Computed values

[DFT (PBE)] ErNiSi3 (Cmmm): formation enthalpy = -0.7 eV atom⁻¹
[DFT (PBE)] NSZr2 (P4/mmm, no. 123): formation enthalpy = -1.3 eV atom⁻¹
[WC] BiSbS3 (C2): formation enthalpy = -0.4 eV atom⁻¹
[PBE+D3(BJ)] In2Ga3P2As3 (Cm) (remark: doubtful: it includes the strain energy of another functional's geometry): formation enthalpy = -0.3 eV atom⁻¹
[optB88-vdW] CoPd (R-3m, no. 166) (remark: doubtful: it includes the strain energy of another functional's geometry): formation enthalpy = 0.1 eV atom⁻¹
[r²SCAN+D3(BJ)] AgBiCl2S (Cmcm, no. 63): formation enthalpy = -0.8 eV atom⁻¹
[PET-OMat-S (machine-learned potential)] CoAl5 (P2/m): formation enthalpy = -0.1 eV atom⁻¹
[DFT (PBEsol)] CoRuSi6Ti (I4mm, no. 107) (remark: doubtful: it includes the strain energy of another functional's geometry): formation enthalpy = -0.4 eV atom⁻¹
[DFT (PBEsol)] Ag3LiO2 (Pn-3m, no. 224): formation enthalpy = -0.2 eV atom⁻¹
[DFT (PBEsol)] O6PbSrZr2 (Pmm2, no. 25) (remark: doubtful: it includes the strain energy of another functional's geometry): formation enthalpy = -3.0 eV atom⁻¹
[DFT-LDA] Ga2SeS, sheet: formation enthalpy = -0.6 eV atom⁻¹
[DFT-LDA] Ga3NPAs (P3m1): formation enthalpy = -0.2 eV atom⁻¹
[PET-OMat-S+D3(BJ) (machine-learned potential)] S2Se4Sn3 (C2/m, no. 12), C2/m-type order, 56% pairs of dissimilar atoms: formation enthalpy = -0.4 eV atom⁻¹
[MACE-MPA-0 (machine-learned potential)] Cu2MnSnTe4 (I-42m): formation enthalpy = -0.2 eV atom⁻¹
[SevenNet-0 (machine-learned potential)] Hf2ZrCN2 (P-3m1): formation enthalpy = -1.5 eV atom⁻¹
[DFT (PBE)] LuYTi2O6 (P4/mmm): formation enthalpy = -2.9 eV atom⁻¹
[RPBE] aluminum nitride (AlN) (P6_3/mmc, no. 194), starting from the NiAs-type structure: formation enthalpy = -1.1 eV atom⁻¹; vs expt.: AlN (wurtzite, P63mc): formation enthalpy -318.4 kJ/mol (300 K)
[rev-vdW-DF2] As2B3GaN2 (P3m1, no. 156): formation enthalpy = 0.4 eV atom⁻¹
[vdW-DF-cx] Nb2CN (Imm2) (remark: doubtful: it includes the strain energy of another functional's geometry): formation enthalpy = -0.9 eV atom⁻¹
[MACE-MPA-0 (machine-learned potential)] PbSb2Si (R3m, no. 160) (remark: doubtful: it includes the strain energy of another functional's geometry): formation enthalpy = 0.2 eV atom⁻¹
[DFT (PBE)] B3LuO6 (C2, no. 5): formation enthalpy = -2.7 eV atom⁻¹
[SCAN] HfO6Pb2Ti (P4mm, no. 99) (remark: doubtful: it includes the strain energy of another functional's geometry): formation enthalpy = -2.7 eV atom⁻¹
[MACE-MPA-0 (machine-learned potential)] RbKTe3 (Cmc21): formation enthalpy = -0.7 eV atom⁻¹
[DFT (PBE)] Al4As2PSb (Cm, no. 8) (remark: doubtful: it includes the strain energy of another functional's geometry): formation enthalpy = -0.4 eV atom⁻¹
[r2SCAN meta-GGA] aluminum tantalate (AlTaO4) (P-4m2, no. 115) (remark: doubtful: it includes the strain energy of another functional's geometry): formation enthalpy = -3.0 eV atom⁻¹
[r2SCAN meta-GGA] bismuth scandate (BiScO3) (I4/mcm, no. 140): formation enthalpy = -2.4 eV atom⁻¹
[PET-MAD-S 1.6 (machine-learned potential)] F4PbSr (P4/mmm, no. 123): formation enthalpy = -3.4 eV atom⁻¹
[rev-vdW-DF2] AsBBiGa (R3m, no. 160): formation enthalpy = 0.2 eV atom⁻¹
[r²SCAN+rVV10] AuBi2NiSn6 (C2, no. 5): formation enthalpy = 0.0 eV atom⁻¹
[PET-OMAD-S (machine-learned potential)] Ag4NaSb2 (R-3m, no. 166): formation enthalpy = -0.1 eV atom⁻¹
[MACE-MPA-0 (machine-learned potential)] Hf2S3Se5Sn2, 2D slab: formation enthalpy = -0.9 eV atom⁻¹
[SCAN] NaRb5Se3 (P-62m, no. 189) (remark: doubtful: it includes the strain energy of another functional's geometry): formation enthalpy = -1.1 eV atom⁻¹